NiCo2W in I-4m2, No. 119, neutral Co-on-W antisite defect, cell size N_atoms = 36 by r²SCAN => average outward displacement of the defect's nearest neighbors -0.023 Å, largest displacement of a host atom 0.048 Å
AuLaSrSTe2 in Cmcm, No. 63, neutral Au-site vacancy, cell size N_atoms = 36 by r²SCAN => average outward displacement of the defect's nearest neighbors 0.034 Å, largest displacement of a host atom 0.124 Å
ZrNH in F-43m, No. 216, neutral N-site vacancy, cell size N_atoms = 48 by r²SCAN => average outward displacement of the defect's nearest neighbors 0.118 Å, largest displacement of a host atom 0.214 Å
MnCl2Br2 in P-1, No. 2, neutral Mn-site vacancy, cell size N_atoms = 30 by rVV10 => average outward displacement of the defect's nearest neighbors 0.050 Å, largest displacement of a host atom 1.974 Å
Hf3Ta2NbC6 in P-1, neutral Hf vacancy (site 1 of 2), 24-atom cell by r²SCAN => average outward displacement of the defect's nearest neighbors 0.065 Å, largest displacement of a host atom 0.071 Å
In3AgTi4 in I4/mmm, No. 139, neutral In-on-Ti antisite defect, cell size N_atoms = 32 by r²SCAN => average outward displacement of the defect's nearest neighbors 0.032 Å, largest displacement of a host atom 0.108 Å
ordered Hg0.5Zn0.5S0.5Se0.5 in R3m, No. 160, neutral S-site vacancy, cell size N_atoms = 28 by r²SCAN => average outward displacement of the defect's nearest neighbors -0.032 Å, largest displacement of a host atom 1.871 Å
Ta2WMo in Fm-3m, neutral W vacancy, 32-atom cell by r²SCAN => average outward displacement of the defect's nearest neighbors -0.056 Å, largest displacement of a host atom 0.056 Å
In3Ga5As8 in Pm, neutral In vacancy (site 1 of 3), 32-atom cell by r²SCAN => average outward displacement of the defect's nearest neighbors -0.226 Å, largest displacement of a host atom 0.302 Å
Ti2NbRu6Al3 in P-3m1, neutral Nb-on-Ru antisite (next to 4 Al, 3 Nb and 1 Ti), 36-atom cell by r²SCAN => average outward displacement of the defect's nearest neighbors 0.107 Å, largest displacement of a host atom 0.237 Å
V3PdCu in I4mm, neutral Pd vacancy, 25-atom cell by r²SCAN => average outward displacement of the defect's nearest neighbors -0.055 Å, largest displacement of a host atom 0.204 Å
AuSnSb2 in I-42d, neutral Au-on-Sb antisite, 32-atom cell by r²SCAN => average outward displacement of the defect's nearest neighbors -0.007 Å, largest displacement of a host atom 0.203 Å
Al3CuCoRhHf3 in P-6, No. 174, neutral Hf-site vacancy, cell size N_atoms = 27 by r²SCAN => average outward displacement of the defect's nearest neighbors -0.063 Å, largest displacement of a host atom 0.603 Å
Zn8S4Se3Te in P3m1, neutral Se vacancy (site 2 of 3), 48-atom cell by HSE06 => average outward displacement of the defect's nearest neighbors -0.373 Å, largest displacement of a host atom 0.469 Å
Ag2Pd9Pt in P4/mmm, No. 123, neutral Ag-on-Pd antisite defect (site 4 of 4), cell size N_atoms = 24 by r²SCAN (remark: doubtful: the cell, or its vacuum, may be too small for this result) => average outward displacement of the defect's nearest neighbors 0.011 Å
ordered Mg0.5Cd0.5In2O4 in C2/m, No. 12, neutral O-site vacancy (next to 1 Cd, 2 In and 1 Mg), cell size N_atoms = 28 by r²SCAN => average outward displacement of the defect's nearest neighbors -0.035 Å, largest displacement of a host atom 0.291 Å